* hafnon (HfSiO4), Si_Hf center, net magnetization 2 μB (q = +2), 1 μB (q = +1): DD-r2SCAN (remark: the same atoms are lower as another defect) generalized coordinate change ΔQ, charge states +2/+1 2.81 amu^½ Å, largest atom displacement on changing charge state, +2/+1 0.15 Å
* extra H atom at an interstitial site near the amorphous La2O3/amorphous SiO2 interface, z = 2.4 Å into a-SiO2 (z = 0 at interface 1), nearest bonded atoms 1 O at q = +1 and 1 Si at q = -1: HSE (remark: one site in one model; includes a wider rearrangement of the stack; not converged with the cell's size; this method missed its lab check; includes rebonding) offset ΔQ of the potential energy minima in the configuration coordinate diagram, +1/-1 15.2 amu^½ Å
* rutile (TiO2), Au_Ti center, net magnetization 1 μB (q = -2), 0 μB (q = -3), metastable geometry for q = -2: HSE (remark: depends on the cell's size; a lower state was found) generalized coordinate change ΔQ, charge states -2/-3 2.06 amu^½ Å, largest atom displacement on changing charge state, -2/-3 0.20 Å
* interstitial H near the interface of HfO2/SiO2 on Si(110), 6.5 Å into the Si from interface 1, the upper (110) face of Si against SiO2, bonded to 2 Si at charge +1, bonded to 1 Si at charge -1: HSE (remark: one site in one model; this method missed its lab check; includes rebonding) offset ΔQ of the potential energy minima in the configuration coordinate diagram, +1/-1 5.2 amu^½ Å
* periclase (MgO), C_O center, net magnetization 1 μB (q = -1), 0 μB (q = -2): DD-r2SCAN generalized coordinate change ΔQ, charge states -1/-2 1.22 amu^½ Å, largest atom displacement on changing charge state, -1/-2 0.07 Å
* diamond cubic Si [No. 227], Ge_Si–C_i pair, net magnetization 0 μB (q = 0), 1 μB (q = -1): DD-r2SCAN generalized coordinate change ΔQ, charge states 0/-1 1.80 amu^½ Å, largest atom displacement on changing charge state, 0/-1 0.31 Å
* β-Si3N4, V_N–H_i pair, on N bonded to 3 Si at 1.74 Å on average, magnetization 1 μB per cell at charge -1 and 0 μB per cell at charge -2, not the lowest-energy form at charge -1: HSE (remark: one charge is never the lowest (negative U)) generalized coordinate change ΔQ, charge states -1/-2 1.68 amu^½ Å, largest atom displacement on changing charge state, -1/-2 0.23 Å
* 4H-SiC, C_Si–F_C pair, hk configuration, Si(h) and C(k) sites, total magnetic moment 0 μ_B for q = +1 and 1 μ_B for q = 0: r²SCAN (remark: may be a broken-symmetry spin state) generalized coordinate change ΔQ, charge states +1/0 4.77 amu^½ Å, largest atom displacement on changing charge state, +1/0 0.77 Å